compound & system & method & remark & thermochemical reaction threshold ΔE(0 K) [eV] \\
\hline
gas-phase NH2⁺ formation via e⁻ + Y(NH2)3 → Y(NH2)2 + NH2⁺ + 2e⁻ & - & CCSD(T)//ωB97X-D3(BJ) & not checked against measurements & 15.30 \\
gas-phase dissociative electron attachment e⁻ + V(O)Me2 → VMe2⁻ + O & - & r²SCAN-D4//ωB97X-D3(BJ) & not checked against measurements & 6.18 \\
gas-phase dissociative ionization e⁻ + CoMe(CO)4 → Co(CO)4⁺ + CH3 + 2 e⁻ & - & PBE0-D3(BJ)//ωB97X-D3(BJ) & not checked against measurements; the double hybrid and the other functionals disagree; a ground state's spin is unsure & 8.97 \\
gas-phase dissociative ionization e⁻ + ScCl3(NHMe2) → ScCl2(NHMe2) + Cl⁺ + 2 e⁻ & - & ωB97M-V//ωB97X-D3(BJ) & not checked against measurements & 18.31 \\
gas-phase ion-pair formation e⁻ + GaMe(NEt2) → GaMe⁺ + NEt2⁻ + e⁻ & - & B2GP-PLYP-D3(BJ)//ωB97X-D3(BJ) & not checked against measurements & 8.70 \\
the gas-phase dissociative ionization e⁻ + SnMe2(SiH3) → SnMe2 + SiH3⁺ + 2 e⁻ & - & PBE0-D3(BJ)//ωB97X-D3(BJ) & not checked against measurements & 9.92 \\
dissociative electron ionisation of an isolated CF2ClBr molecule into CF2Cl⁺, atomic bromine and 2 outgoing electrons & - & PBE0-D3(BJ)//ωB97X-D3(BJ) & - & 11.22 \\
Ir⁺ + PH3 + 2e⁻ product channel in the electron ionization of gas-phase Ir(PH3) & - & B2GP-PLYP-D3(BJ)//ωB97X-D3(BJ) & not checked against measurements; a ground state's spin is unsure & 11.13 \\
gas-phase DEA channel Rh(CO)(PH3) + e⁻ → Rh(PH3)⁻ + CO & - & CCSD(T)//ωB97X-D3(BJ) & not checked against measurements; a ground state's spin is unsure & 1.35 \\
reaction TaH2Cl3(g) + e⁻ → TaH2Cl2⁻(g) + Cl(g) & - & B2GP-PLYP-D3(BJ)//ωB97X-D3(BJ) & not checked against measurements & 2.94 \\
reaction SbFBr(g) + e⁻ → SbF⁻(g) + Br(g) & - & PBE0-D3(BJ)//ωB97X-D3(BJ) & not checked against measurements & 1.58 \\
dissociative electron capture by Rh(NO) in the gas phase to form Rh⁻ and NO & - & PBE0-D3(BJ)//ωB97X-D3(BJ) & not checked against measurements; an atom's spin-orbit lowering may be too small & 1.51 \\
gas-phase EI fragmentation pathway MoHCl2 + e⁻ → MoHCl + Cl⁺ + 2e⁻ & - & B2GP-PLYP-D3(BJ)//ωB97X-D3(BJ) & not checked against measurements & 16.86 \\
the gas-phase dissociative ionization e⁻ + Lu(OH) → Lu + OH⁺ + 2 e⁻ & - & B2GP-PLYP-D3(BJ)//ωB97X-D3(BJ) & not checked against measurements; an atom's spin-orbit lowering may be too small & 19.04 \\
dissociative electron ionisation of an isolated MoBr(CO)2 molecule into Mo(CO)2⁺, atomic bromine and 2 outgoing electrons & - & B2GP-PLYP-D3(BJ)//ωB97X-D3(BJ) & not checked against measurements; a ground state's spin is unsure & 10.75 \\
electron-impact dissociative attachment of IrI4 gas forming IrI3 and I⁻ & - & r²SCAN-D4//ωB97X-D3(BJ) & not checked against measurements; a ground state's spin is unsure & -0.80 \\
gas-phase dissociative electron attachment e⁻ + Hdmap → CH3CH(CH2)OH + NMe2⁻ & parent molecule: 1-dimethylamino-2-propanol & CCSD(T)//ωB97X-D3(BJ) & not checked against measurements & 2.98 \\
gas-phase dissociative ionization e⁻ + AlEtCl2 → AlEtCl + Cl⁺ + 2 e⁻ & - & r²SCAN-D4//ωB97X-D3(BJ) & not checked against measurements & 18.04 \\
the gas-phase ion-pair formation e⁻ + InHF → InF⁺ + H⁻ + e⁻ & - & ωB97M-V//ωB97X-D3(BJ) & not checked against measurements & 9.96 \\
the gas-phase dissociative ionization e⁻ + GeH2(iBu) → GeH(iBu)⁺ + H + 2 e⁻ & - & PBE0-D3(BJ)//ωB97X-D3(BJ) & not checked against measurements & 10.12 \\
the gas-phase dissociative ionization e⁻ + WO2Cl → WOCl + O⁺ + 2 e⁻ & - & B2GP-PLYP-D3(BJ)//ωB97X-D3(BJ) & not checked against measurements & 20.96 \\
the gas-phase ion-pair formation e⁻ + Si(GeH3)Cl3 → SiCl3⁻ + GeH3⁺ + e⁻ & - & CCSD(T)//ωB97X-D3(BJ) & not checked against measurements & 8.26 \\
the gas-phase dissociative electron attachment e⁻ + HfMeCl → HfCl⁻ + CH3 & - & PBE0-D3(BJ)//ωB97X-D3(BJ) & not checked against measurements & 2.61 \\
gas-phase EI fragmentation pathway SiF2I + e⁻ → SiFI + F⁺ + 2e⁻ & - & PBE0-D3(BJ)//ωB97X-D3(BJ) & not checked against measurements & 22.09 \\